Calculated properties

r2SCAN run on Au7 K2 Rb1 in Cmmm, No. 65 finished: formation enthalpy = -0.3 eV per atom
r²SCAN+rVV10 run on K2 O8 Rb1 Sm1 V2 in P-3m1, No. 164 finished: formation enthalpy = -2.8 eV per atom
r²SCAN+U run on TiSiO4 (titanium orthosilicate) in P3121, No. 152 finished: formation enthalpy = -3.1 eV per atom
r²SCAN+rVV10 run on C3 N1 in C2/m, No. 12 finished: formation enthalpy = 0.2 eV per atom
r²SCAN+U run on Mn2 O8 Sr3 in Cm, No. 8 finished: formation enthalpy = -2.4 eV per atom
r²SCAN+rVV10 run on Ba3ZrSe5 in P63/mcm finished: formation enthalpy = -2.1 eV per atom
r2SCAN run on La2ZnAs4 in I-4m2 finished: formation enthalpy = -1.1 eV per atom
r²SCAN+U run on layered perovskite rubidium tetrafluoromanganate(II) finished: formation enthalpy = -3.0 eV per atom
r²SCAN+rVV10 run on Ba2 Cr1 Mn3 P4 in P42/mcm, No. 132 finished: formation enthalpy = -1.0 eV per atom
r2SCAN run on full-Heusler Fe2NbGa in Fm-3m, No. 225 finished: formation enthalpy = -0.1 eV per atom
r²SCAN+D3 run on ZrCl2 in Pnma finished: formation enthalpy = -2.0 eV per atom [observed: ZrCl2 (phase not stated): formation enthalpy = -502 kJ/mol (298.15 K)]
HSEsol run on Cu3 Na3 P2 in R-3m, No. 166 finished: formation enthalpy = -0.4 eV per atom
r²SCAN+rVV10 run on Ba2 Pb1 S5 Sn2 in P-1, No. 2 finished: formation enthalpy = -1.3 eV per atom
r2SCAN run on TcF4 in Fdd2 finished: formation enthalpy = -2.4 eV per atom
r²SCAN+U run on F5 Fe1 Hg1 in Immm, No. 71 finished: formation enthalpy = -2.2 eV per atom
r²SCAN+U run on PuVO3 in Pnma finished: formation enthalpy = -3.1 eV per atom
HSEsol run on Au1 Br1 Cl2 Rb1 in I4/mmm, No. 139 finished: formation enthalpy = -1.0 eV per atom
PBE run on Au1 La1 Sn1 in F-43m, No. 216 finished: formation enthalpy = -0.9 eV per atom
r²SCAN+D4 run on Li1 Se2 Y1 in I41/amd, No. 141 finished: formation enthalpy = -2.0 eV per atom
r2SCAN run on H1 In1 Pt2 Sr2 in Cc, No. 9, non-spin-polarized finished: formation enthalpy = -0.8 eV per atom
r²SCAN+U run on Co1 O7 Si2 Sr2 in P42/mnm, No. 136 finished: formation enthalpy = -3.0 eV per atom
r²SCAN+D4 run on C5H9N3S2 in P1, No. 1 finished: formation enthalpy = 0.0 eV per atom
r2SCAN run on In1 Sn1 Ti1 in Pbam, No. 55, non-spin-polarized finished: formation enthalpy = -0.2 eV per atom
r2SCAN run on Gd1 Rh2 S1 in Cmcm, No. 63 finished: formation enthalpy = -0.9 eV per atom
r2SCAN run on Al1 O6 Os1 Pb2 in R-3, No. 148 finished: formation enthalpy = -1.7 eV per atom
PBE run on Cu1 P1 Si1 Zr1 in P4/nmm, No. 129 finished: formation enthalpy = -0.7 eV per atom
r2SCAN run on MgAgAs in F-43m, no spin finished: formation enthalpy = -0.3 eV per atom
r²SCAN+rVV10 run on Au1 Cl3 Rb1 in P42/mnm, No. 136 finished: formation enthalpy = -1.3 eV per atom
r2SCAN run on As1 Os1 Sb1 in P212121, No. 19 finished: formation enthalpy = -0.1 eV per atom
r2SCAN run on Mg1 S4 Sn1 Sr1 in I-4, No. 82 finished: formation enthalpy = -1.4 eV per atom
r2SCAN run on Cu1 La2 O6 Ti1 in P-1, No. 2 finished: formation enthalpy = -3.1 eV per atom
r2SCAN run on Be1 Hf1 Ni1 in Pnma, No. 62 finished: formation enthalpy = -0.4 eV per atom